Simulation summary

r²SCAN run on Dy2Ru2BeSi3 in Amm2 finished: bulk modulus = 127 GPa
HSE06 run on Dy3CdO2(BH4)2Br3F2 in P3, no. 143 (remark: 4f levels left out) finished: calculated band gap = 3.4 eV
HSE06 run on Zn3Al2Sn3As8 in I-43m, no. 217 finished: calculated band gap = 0.9 eV
r²SCAN run on PtAlSi in P4_2/mmc, no. 131 finished: density = 8.53 g/cm³, energy above competing phases = -31 meV/atom, cohesive energy = 5.44 eV/atom, states at Fermi level = 0.27 per eV per atom
r2SCAN+rVV10 run on CsAlTe2 in I-42d, no. 122 finished: net magnetic moment = 0.0 μB per atom
r²SCAN run on Hf16Ni31CdAl16 in I-43m, no. 217 finished: shear modulus = 44 GPa, Young's modulus = 122 GPa
r²SCAN run on Li18CaMg2Hf6Zr6N24 in P-3m1 finished: shear modulus = 127 GPa, Young's modulus = 298 GPa
r²SCAN run on SrThNi4Ge2As2 in P4/mmm, no. 123 finished: shear modulus = 44 GPa, Young's modulus = 111 GPa
r²SCAN run on Ta7B2C6 in P-3m1, no. 164 finished: formation energy = -0.7 eV per atom
r2SCAN+rVV10 run on cubic zinc telluride, neutral Zn vacancy finished: change of the net moment by a vacancy = 0.00 μB
r²SCAN run on Ta9Zn2 in P-1, no. 2 finished: formation energy = 0.0 eV per atom
r²SCAN run on LaPrHo2Sb2Se2 in I4/mmm, no. 139, face: (0 0 1) (remark: 100% if the elements aren't told apart) finished: share of the equilibrium shape on its main form of face = 65 %